DFT results

DD-RSH-CAM run on AlPS₂Se₂ in P1 finished: calculated band gap = 3.3 eV
HSE run on Pb4S3Te in C2/m finished: calculated band gap = 1.0 eV